With r²SCAN+rVV10, we obtain for Rb₂CePd₃S₆ [Fmmm, No. 69] a distance to the convex hull of 0.0 meV per atom, an atomisation energy per atom of 4.33 eV atom⁻¹ and a calculated density of 4.61 g/cm^3. Calculations on Mg₂Ir₃Si [R3̄m, No. 166] with DFT (r2SCAN) yield an unscreened free-electron (Drude) plasma energy of 3.67 eV, a lowest of the three principal unscreened plasma energies of 2.93 eV, a lowest-energy plasmon of 21.33 eV, a plasmonic figure of merit −ε′/ε″ at 633 nm of 0.02, a total solar absorptance of an opaque surface of 40 % and a visible light transmittance of a 10 nm film of 20 %. Calculations on InPuCl5 [P1] with r²SCAN+U yield a 3p orbital population per Cl atom (occupied states) of 5.4 and a Cl 3p-band center vs. VBM (occupied states) of -2.64 eV. Calculations on Cs₂TlCu₂Cl₆ [C2/m, No. 12] with r²SCAN+U+rVV10 yield a net spin moment of 0.00 Bohr magnetons per atom. With DFT (r2SCAN), we obtain for Ag₆InSn [P6̄m2, No. 187] a shear modulus G of 27.6 GPa, an elastic modulus of 75.1 GPa, a transverse contraction ratio of 0.36, a calculated density of 9.83 g/cm^3, a bulk modulus (K) of 89.7 GPa and an AU of 0.11. Calculations on Hf₂TiPd₃ [Cmmm, No. 65] with DFT (r2SCAN) yield a shear modulus G of 29.0 GPa, an elastic modulus of 81.6 GPa, a transverse contraction ratio of 0.41, a calculated density of 11.4 g/cm^3, a bulk modulus (K) of 146 GPa and an AU of 2.5. With DFT (r2SCAN), we obtain for Pd₄Au₃Ge [I4/mmm, No. 139] a color coordinate L* of 81, an a* value of 0.00, a CIELAB yellow-blue coordinate b* of 5 and a CIE 1976 a,b chroma of 5. Calculations on Ba₂Zn₇F₁₈ [P1̄, No. 2] with DFT (r2SCAN) yield a K/G of 2.54, a speed of longitudinal sound waves of 4.81 km/s, a shear sound velocity of 2.45 km/s, a mean sound velocity vm of 2.74 km/s, a Debye temperature TD of 350 K and a minimum phonon thermal conductivity of 1.0 W m⁻¹ K⁻¹. Calculations on CaLaGaGe [Amm2, No. 38] with DFT (r2SCAN) yield a 4p orbital population per Ga atom (occupied states) of 2.5, an occupied Ga 4p band center relative to the Fermi level of -1.79 eV, a 4s orbital population per Ge atom (occupied states) of 1.4, an occupied Ge 4s band center relative to the Fermi level of -8.33 eV, a 4p orbital population per Ge atom (occupied states) of 3.1 and an occupied Ge 4p band center relative to the Fermi level of -2.20 eV. With hybrid DFT (HSE06), we obtain for Tl3TiF6 [Immm] a calculated smallest direct gap of 2.06 eV and a calculated band-gap energy (incl. SOC) of 1.82 eV. With r²SCAN shifted to the HSE06 gap, we obtain for Ca7RhN6 [Ibam] a calculated absorption threshold measured from the band-gap energy of 0.02 eV, a direct optical absorption onset E_onset at 10 μm⁻¹ of 1.33 eV, a direct contribution to the absorption coefficient at 589 nm of 11 per μm and an ideal solar cell efficiency for a 0.5 μm thick absorber with direct absorption only of 32.5 %. With r²SCAN+rVV10 shifted to the HSE06 gap, we obtain for RbTlHfS₃ [P2₁/m, No. 11] a refractive index at 589 nm nearly normal to the ab plane of 2.64, a RI at 589 nm (along b) of 2.91 and a refractive index at 589 nm for light polarized at 4° to a of 2.92. With r²SCAN+rVV10, we obtain for RbThS₂F [P2₁/m, No. 11] a density of states effective mass for electrons of 2.6 m₀, a 300 K effective density of conduction-band states NC of 1e+20 per cm³, an energy separation between the two lowest conduction bands of 0.20 eV, a hole eff. mass of 5.5 m₀, a valence band DOS mass of 9.8 m₀ and an effective density of states in the valence band at 300 K of 7.7e+20 per cm³. Calculations on CaCuCl4 [P21/c] with r²SCAN+U+rVV10 yield a local magnetic moment on Cu of 0.61 μ_B. Calculations on C₃H₄BrN₃O₃Pb [Pna2₁, No. 33] with r²SCAN+SOC yield a spin splitting of the valence band of 0.00 meV and a conduction-band spin splitting of 0.00 meV. With r²SCAN+U, we obtain for Ni4(PO4)3 [I-42d] a nickel 3d density of states at the Fermi energy per eV per nickel atom of 0.44, a phosphorus 3p density of states at the Fermi energy per eV per phosphorus atom of 0.011 and an oxygen 2p density of states at the Fermi energy per eV per oxygen atom of 0.41. Calculations on LiNbO3-type ZnSnO₃ with DFT (r2SCAN) yield a Vzz(Zn) of 5.84 ×10²¹ V/m², an electric field gradient asymmetry η at the zinc nucleus of 0.00, an unsigned quadrupole coupling constant (QCC) of Zn of 17.2 MHz, a position of the highest-frequency peak in the zinc NQR spectrum of 5.16 MHz, a Vzz(Sn) of 1.14 ×10²¹ V/m² and an electric field gradient asymmetry η at the tin nucleus of 0.00. Calculations on W2Ga3Al4 [C2/m] with DFT (r2SCAN) yield a DOS at the Fermi level (SOC included) of 0.24 per eV per atom. Calculations on K₂AgMnBr₆ [P2₁/c, No. 14] with r²SCAN+U+rVV10 yield a Vzz(Mn) of 1.11 ×10²¹ V/m², an electric field gradient asymmetry η at the manganese nucleus of 0.59, an unsigned quadrupole coupling constant (QCC) of Mn of 8.85 MHz and a position of the highest-frequency peak in the manganese NQR spectrum of 2.51 MHz. Calculations on Tl₃ThF₇ [Cm, No. 8] with r²SCAN shifted to the HSE06 gap yield a direct optical absorption onset E_onset at 1 μm⁻¹ of 5.40 eV, a calculated absorption threshold measured from the band-gap energy of 0.22 eV, a direct optical absorption onset E_onset at 10 μm⁻¹ of 5.48 eV, a direct contribution to the absorption coefficient at 589 nm of 0.00 per μm and an ideal solar cell efficiency for a 0.5 μm thick absorber with direct absorption only of 0.0 %. Calculations on SrAgP₂O₇ [P2₁/c, No. 14] with DFT (r2SCAN) yield an average QTAIM atomic volume of Ag of 15.8 Å³, an average QTAIM atomic volume of Sr of 17.1 Å³, an average QTAIM atomic volume of P of 2.8 Å³ and an average QTAIM atomic volume of O of 15.3 Å³. With r²SCAN+rVV10, we obtain for the Mössbauer signal from 121Sb nuclei in NaCuSbTe₃ [P2₁/m, No. 11] a Sb isomer shift relative to InSb of -5.12 mm/s, an antimony nuclear quadrupole coupling e²Qq of -1.60 mm/s, a Vzz(Sb) of 3.64 ×10²¹ V/m² and an electric field gradient asymmetry η at the antimony nucleus of 0.25. With DFT (r2SCAN), we obtain for Hf₂WCr₃ [R3̄m, No. 166] a mean atoms-in-molecules (AIM) charge on Hf of 1.33 e, a mean atoms-in-molecules (AIM) charge on W of -1.48 e and a mean atoms-in-molecules (AIM) charge on Cr of -0.39 e. With DFT (r2SCAN), we obtain for Ca₂Ir₂ZnAl [Ibam, No. 72] an Ir–Al nearest-neighbor distance of 2.47 Å, an Ir–Zn nearest-neighbor distance of 2.57 Å and a Ca–Ir nearest-neighbor distance of 3.04 Å. Calculations on Y₃Al₁₁ [Immm, No. 71] with DFT (r2SCAN) yield a 4d orbital population per Y atom (occupied states) of 2.3, an occupied Y 4d band center relative to the Fermi level of -2.47 eV, a 3p orbital population per Al atom (occupied states) of 2.2 and an occupied Al 3p band center relative to the Fermi level of -3.77 eV. With DFT (r2SCAN), we obtain for LaNi4P2 [P42/mnm] a Vzz(La) of 8.68 ×10²¹ V/m², an electric field gradient asymmetry η at the lanthanum nucleus of 0.74, an unsigned quadrupole coupling constant (QCC) of La of 43.2 MHz, a position of the highest-frequency peak in the lanthanum NQR spectrum of 8.72 MHz, a Vzz(Ni) of -2.74 ×10²¹ V/m² and an electric field gradient asymmetry η at the nickel nucleus of 0.39. Calculations on La₂MnPt₃Ge₄ [P4̄m2, No. 115] with DFT (r2SCAN) yield a calculated band-gap energy (incl. SOC) of 0.00 eV. With r²SCAN+rVV10, we obtain for C₁₀H₁₄N₂NiO₆ [P2₁, No. 4] a Vzz(Ni) of -4.66 ×10²¹ V/m², an electric field gradient asymmetry η at the nickel nucleus of 0.04, an unsigned quadrupole coupling constant (QCC) of Ni of 18.2 MHz and a position of the highest-frequency peak in the nickel NQR spectrum of 9.12 MHz. Calculations on RbPbBr₃ [Pnma, No. 62] with r²SCAN+rVV10 yield a CBM effective mass of 0.64 m₀. With DFT (r2SCAN), we obtain for FePtP [P4/nmm, No. 129] a magnitude of the spin contribution to the iron magnetic moment in the presence of SOC of 1.66 μ_B. Calculations on K₃Lu(PO₄)₂ [P2₁/m, No. 11] with DFT (r2SCAN) yield an average QTAIM atomic volume of K of 17.8 Å³, an average QTAIM atomic volume of Lu of 11.9 Å³, an average QTAIM atomic volume of P of 2.7 Å³ and an average QTAIM atomic volume of O of 15.0 Å³. Calculations on Sr₂Au₃Al [Pmm2, No. 25] with DFT (r2SCAN) yield a density of states at the Fermi level of 0.58 per eV per atom.